Boltzmann equation in r2SCAN+U run on Ni9ZnO10 [#2] finished: mean width of the phonons, as a share of their frequency, at 300 K by the Boltzmann equation in r2SCAN+U = 1.71 %
Boltzmann equation in r2SCAN+U run on CoY2BaO5 [#14], temperature: 300 finished: mean width of the phonons, as a share of their frequency, at 300 K by the Boltzmann equation in r2SCAN+U = 3.36 %, share of the lattice thermal conductivity that is tunnelling between modes at 300 K by the Boltzmann equation in r2SCAN+U = 23.70 %
Boltzmann equation in r2SCAN+U run on ferric antimonate [#109], temperature: 300 finished: mean width of the phonons, as a share of their frequency, at 300 K by the Boltzmann equation in r2SCAN+U = 1.11 %, share of the lattice thermal conductivity that is tunnelling between modes at 300 K by the Boltzmann equation in r2SCAN+U = 2.30 %
Boltzmann equation in r2SCAN+U run on Gd3CuO6 [P-1], temperature: 300, grain: 20 finished: mean width of the phonons, as a share of their frequency, at 300 K by the Boltzmann equation in r2SCAN+U = 2.64 %, share of the lattice thermal conductivity that is tunnelling between modes at 300 K by the Boltzmann equation in r2SCAN+U = 12.67 %
Boltzmann equation in r2SCAN+U+rVV10 run on Mn3Ni2O8 [#186], temperature: 300 finished: mean width of the phonons, as a share of their frequency, at 300 K by the Boltzmann equation in r2SCAN+U = 1.10 %, share of the lattice thermal conductivity that is tunnelling between modes at 300 K by the Boltzmann equation in r2SCAN+U = 4.00 %
Boltzmann equation in r2SCAN+U run on normal spinel cobalt gallate, temperature: 300 finished: mean width of the phonons, as a share of their frequency, at 300 K by the Boltzmann equation in r2SCAN+U = 1.54 %, share of the lattice thermal conductivity that is tunnelling between modes at 300 K by the Boltzmann equation in r2SCAN+U = 3.35 %
Boltzmann equation in r2SCAN+U run on VIn3O6 [#206], temperature: 300 finished: mean width of the phonons, as a share of their frequency, at 300 K by the Boltzmann equation in r2SCAN+U = 4.84 %, share of the lattice thermal conductivity that is tunnelling between modes at 300 K by the Boltzmann equation in r2SCAN+U = 44.44 %
Boltzmann equation in r2SCAN+U run on Ti2VP3O12 [#63], temperature: 300 finished: mean width of the phonons, as a share of their frequency, at 300 K by the Boltzmann equation in r2SCAN+U = 1.03 %
Boltzmann equation in r2SCAN+U run on CoMgO2 [#11] finished: mean width of the phonons, as a share of their frequency, at 300 K by the Boltzmann equation in r2SCAN+U = 1.40 %
Boltzmann equation in r2SCAN+U run on MnCuAg2O4 [#12], temperature: 300, grain: 20 finished: mean width of the phonons, as a share of their frequency, at 300 K by the Boltzmann equation in r2SCAN+U = 1.09 %, share of the lattice thermal conductivity that is tunnelling between modes at 300 K by the Boltzmann equation in r2SCAN+U = 0.98 %
Boltzmann equation in r2SCAN+U run on Sr3FeTiO7 [Aea2], temperature: 300 finished: mean width of the phonons, as a share of their frequency, at 300 K by the Boltzmann equation in r2SCAN+U = 3.04 %, share of the lattice thermal conductivity that is tunnelling between modes at 300 K by the Boltzmann equation in r2SCAN+U = 19.32 %
Boltzmann equation in r2SCAN+U run on MgNi4O8 [Imm2], temperature: 300 finished: mean width of the phonons, as a share of their frequency, at 300 K by the Boltzmann equation in r2SCAN+U = 0.90 %, share of the lattice thermal conductivity that is tunnelling between modes at 300 K by the Boltzmann equation in r2SCAN+U = 1.00 %
Boltzmann equation in r2SCAN+U run on LaMoO3 [Pnma], temperature: 300, grain: 20 finished: mean width of the phonons, as a share of their frequency, at 300 K by the Boltzmann equation in r2SCAN+U = 2.19 %, share of the lattice thermal conductivity that is tunnelling between modes at 300 K by the Boltzmann equation in r2SCAN+U = 7.08 %
Boltzmann equation in r2SCAN+U run on VMnO4 [#15], temperature: 300 finished: mean width of the phonons, as a share of their frequency, at 300 K by the Boltzmann equation in r2SCAN+U = 1.81 %, share of the lattice thermal conductivity that is tunnelling between modes at 300 K by the Boltzmann equation in r2SCAN+U = 4.46 %
Boltzmann equation in r2SCAN+U run on Rb2NiO2 [I4/mmm] finished: mean width of the phonons, as a share of their frequency, at 300 K by the Boltzmann equation in r2SCAN+U = 8.55 %
Boltzmann equation in r2SCAN+U run on bunsenite (nickelous oxide), temperature: 300 finished: mean width of the phonons, as a share of their frequency, at 300 K by the Boltzmann equation in r2SCAN+U = 1.29 %, share of the lattice thermal conductivity that is tunnelling between modes at 300 K by the Boltzmann equation in r2SCAN+U = 0.33 %
Boltzmann equation in r2SCAN+U run on SnCr4S8 [#216], temperature: 300 finished: mean width of the phonons, as a share of their frequency, at 300 K by the Boltzmann equation in r2SCAN+U = 0.58 %, share of the lattice thermal conductivity that is tunnelling between modes at 300 K by the Boltzmann equation in r2SCAN+U = 1.27 %
Boltzmann equation in r2SCAN+U run on WFe2O6 [#136], temperature: 300 finished: mean width of the phonons, as a share of their frequency, at 300 K by the Boltzmann equation in r2SCAN+U = 3.42 %, share of the lattice thermal conductivity that is tunnelling between modes at 300 K by the Boltzmann equation in r2SCAN+U = 8.80 %